First-principles data

Task: estimate the r²SCAN result for the (111) face of L12 TiPd₃ (space group Pm-3m).
Answer: workfunction 4.96 eV

Q: What does RPBE give for the (0001) face of rhombohedral InGeTe (space group R-3m)?
A: The E_ads(H) from RPBE is 1.64 eV.

Task: estimate the r2SCANh result for Zr3Al2N (space group P4132).
Answer: mass density 5.66 g/cm³ and energy relative to the most stable decomposition products 65 meV/atom

Task: estimate the r2SCAN+rVV10 result for the (112) surface of CaMgPb (space group Pnma).
Answer: surface formation energy 0.84 J/m^2

Q: What does r2SCAN+U+rVV10 give for inverse spinel FeGa₂O₄ (space group Imma)?
A: The theoretical energy gap is 0.72 eV.

Q: What does G0W0 with spin-orbit coupling give for monoclinic Zn₃Te₂Se (space group Cc)?
A: The theoretical energy gap is 2.28 eV.

Q: What does r²SCAN give for orthorhombic CaMgAu (space group Pnma)?
A: The formation energy is -0.69 eV atom⁻¹.

Q: What does PBEsol give for trigonal Hf₂₀VAg₃Sn₁₂ (space group P-31m)?
A: The mass density is 12.12 g/cm³, the energy relative to the most stable decomposition products is 37 meV/atom and the N(EF) is 0.72 per eV per atom.